Simulation summary

## tetragonal Cd2K3Cl7 (I4/mmm, no. 139)
DFT (PBE) results
E_form: -1.55 eV per atom

## trigonal TiZrNbO6 (P3m1, no. 156)
DFT-LDA results
remark: doubtful: it includes the strain energy of another functional's geometry
E_form: -3.25 eV per atom

## Be3CuO4 (Amm2)
DFT (PBE) results
E_form: -2.05 eV per atom

## trigonal WTiCN (P3m1, no. 156)
PET-MAD-S 1.6 (machine-learned potential) results
E_form: -0.60 eV per atom

## PbHF (F-43m)
SevenNet-l3i5 (machine-learned potential) results
E_form: -0.86 eV per atom

## rhombohedral Pb2CGe (R3m, no. 160)
optB86b-vdW results
E_form: 1.02 eV per atom

## monoclinic ordered Hf0.5Zr0.5Cl4 (P2, no. 3)
DFT-LDA results
remark: doubtful: it includes the strain energy of another functional's geometry
E_form: -2.02 eV per atom

## orthorhombic TaHf2GeO8 (Pmm2, no. 25)
SevenNet-l3i5 (machine-learned potential) results
E_form: -2.72 eV per atom

## trigonal Cd2SrP2 (P-3m1, no. 164)
DFT (PBE) results
E_form: -0.62 eV per atom

## tetragonal ordered SnZr0.5Ti0.5O3 (P4/mmm, no. 123)
MACE-MPA-0 (machine-learned potential) results
E_form: -2.37 eV per atom

## trigonal ordered W0.5Mo0.5O2 (P-3m1, no. 164)
DFT (PBE) results
remark: doubtful: it includes the strain energy of another functional's geometry
E_form: -1.94 eV per atom

## tetragonal NaS2 (I-42d, no. 122)
RPBE+D3 results
E_form: -0.76 eV per atom
experiment: formation enthalpy -206 kJ/mol (298 K)

## BaTi2SnO6 (P4/mmm)
SCAN results
E_form: -2.95 eV per atom

## Ba2MnFeF8 (P21/m)
PBE+U results
E_form: -3.47 eV per atom

## trigonal Nb3HfSi2C6 (P3m1, no. 156)
DFT (PBEsol) results
remark: doubtful: it includes the strain energy of another functional's geometry
E_form: 0.02 eV per atom

## orthorhombic GaScSb2 (C222_1, no. 20)
PET-OMat-S (machine-learned potential) results
E_form: -0.43 eV per atom